compound & case & method & remark & result \\
\hline
interstitial H in amorphous In-Hf-Zn oxide (In:Hf:Zn = 3:1:2) & Fermi level at the conduction band minimum, against ½H2 & r2SCAN & a learned potential made the glass; not checked against measurements & inter-sample standard deviation of the defect formation energy at its most stable site, charge +1 0.19 eV; between-sample standard deviation of the formation energy at the energetically most favorable site for charge -1, with the -1 state restricted to the hydride 0.19 eV \\
interstitial hydrogen in amorphous tin zinc oxide (Sn:Zn = 1:2) & E$_F$ = E$_{CBM}$, μ = ½E(H$_2$) & HSE06 (relaxed in HSE06) & a learned potential made the glass; not checked against measurements & inter-sample standard deviation of the defect formation energy at its most stable site, charge +1 0.11 eV; between-sample standard deviation of the formation energy at the energetically most favorable site for charge -1, with the -1 state restricted to the hydride 0.21 eV \\
interstitial hydrogen in amorphous indium tungsten oxide (In:W = 5:1) & E$_F$ = E$_{CBM}$, μ = ½E(H$_2$) & HSE06 (relaxed in HSE06) & a learned potential made the glass; not checked against measurements; single trapped electrons weren't searched, and may be lower in hybrids & inter-sample standard deviation of the defect formation energy at its most stable site, charge +1 0.15 eV; between-sample standard deviation of the formation energy at the energetically most favorable site for charge -1, with the -1 state restricted to the hydride 0.05 eV \\
V_O in a-In-Zn-O (In:Zn = 1:2) & E$_F$ = E$_{CBM}$, μ = ½E(O$_2$) & HSE06 & a learned potential made the glass; not checked against measurements & inter-sample standard deviation of the defect formation energy at its most stable site, charge +2 0.24 eV \\